DFT results

- Ru2 Ta1 (Fd$\bar{3}$m): DFT-PBEsol formation energy -0.04 eV/atom
- Ca1 Cu3 O4 (Cmmm): DFT (LDA) (remark: doubtful: it includes the strain energy of another functional's geometry) formation energy -1.41 eV/atom
- Au3 Mg5 (I4/mcm): r²SCAN+SOC (remark: doubtful: it includes the strain energy of another functional's geometry) formation energy -0.56 eV/atom
- Ag4 In2 Zn1 (C2/m): BEEF-vdW formation energy 0.02 eV/atom
- GaPt3Ag12 (Im-3m): PET-MAD-S 1.6 (machine-learned potential) formation energy -0.02 eV/atom
- CrN$_{2}$ (chromium dinitride) (P$\bar{6}$m2): MACE-MPA-0+D3(BJ) (machine-learned potential) formation energy -0.37 eV/atom
- Al2 Ga3 Y1 (P$\bar{3}$m1): DFT-PBEsol formation energy -0.36 eV/atom
- Cd2Mg3ZnS6 (Pm): PET-OMAD-S (machine-learned potential) formation energy -1.05 eV/atom
- In5 P4 Sb1 (I$\bar{4}$m2): DFT (LDA) formation energy -0.16 eV/atom
- Ir1 Rh2 (I4$_{1}$/amd): r²SCAN+SOC (remark: doubtful: it includes the strain energy of another functional's geometry) formation energy -0.02 eV/atom
- Ni2InSn2 (Pmmn): DFT-r2SCAN formation energy -0.11 eV/atom
- C2 Nb3 Ta1 (Pmn2$_{1}$): DFT (LDA) (remark: doubtful: it includes the strain energy of another functional's geometry) formation energy -0.59 eV/atom
- Au8 Hf3 Sc3 (Amm2): vdW-DF2 (remark: doubtful: it includes the strain energy of another functional's geometry) formation energy -0.51 eV/atom
- In2 Ir2 Pd1 Ti3 Zn1 (Amm2): PET-MAD-S 1.6 (machine-learned potential) formation energy -0.60 eV/atom
- Ge4 Ir2 Pt1 (C2/m): DFT-r2SCAN formation energy -0.33 eV/atom
- Se2 Ti3 (I4/mmm), nanosheet, 1L: DFT (LDA) (remark: doubtful: it includes the strain energy of another functional's geometry) formation energy -0.94 eV/atom
- Ga1 Ru2 Sc3 (P4/mmm): PET-MAD-S 1.6 (machine-learned potential) formation energy -0.70 eV/atom
- As5 Ga4 In1 (I$\bar{4}$m2): SevenNet-l3i5 (machine-learned potential) formation energy -0.32 eV/atom
- Cd1 Pb1 S1 Se3 Zn2 (Pmm2): PET-OMAD-S (machine-learned potential) formation energy -0.51 eV/atom
- Sb2 Se1 Te2 (C2/m), nanosheet, 1L: rev-vdW-DF2 formation energy -0.09 eV/atom
- SrCa4Bi2O2 (Pmm2): SCAN formation energy -1.95 eV/atom
- In1 O3 Si1 (P$\bar{3}$1m): DFT-PBEsol formation energy -2.01 eV/atom
- Fe6 Mn1 Ni8 Pt1 (I4mm): DFT-r2SCAN formation energy -0.13 eV/atom
- Ba1 Co1 Ga6 (P4/mmm): r²SCAN+rVV10 formation energy -0.32 eV/atom
- Na2Li2PbSb2 (R-3m): PET-MAD-S 1.6+D3(BJ) (machine-learned potential) formation energy -0.53 eV/atom
- Al1 Cs2 F1 H4 (P4/mmm): DFT-HSE06 formation energy -0.86 eV/atom
- Cl6 Cu2 La1 Tl1 (R$\bar{3}$): DFT-PBEsol formation energy -1.31 eV/atom
- C5 Mo2 Ti3 (C2/m): r²SCAN+SOC formation energy -0.68 eV/atom
- S5 Ta1 (P2$_{1}$/m), nanosheet, 1L: rVV10 formation energy -0.52 eV/atom
- K4InBrCl4 (Cm): PET-OMAD-S (machine-learned potential) formation energy -1.71 eV/atom
- InGaSe2 (P3m1): rev-vdW-DF2 formation energy -0.50 eV/atom
- Ba2 Ge2 Mg6 Si1 (Amm2): DFT-PBEsol formation energy -0.33 eV/atom